LAK on r2SCAN geometries run on InGaZnO4 (amorphous), Ga atom (bonded to 4 O; 3.83 Å from the defect) at interstitial H (charge -1; as a hydroxyl; nearest metals Zn at 2.5 Å, Zn at 2.6 Å, In at 2.6 Å, In at 2.8 Å and Ga at 2.9 Å) (remark: such values missed their lab check; a learned potential made the glass; metals trap two of the electrons, and in HSE06 such forms are almost never as stable as charge +1; includes a lasting rearrangement of the glass) finished: C_Q (e²qQ/h) of ⁷¹Ga = -16.7 MHz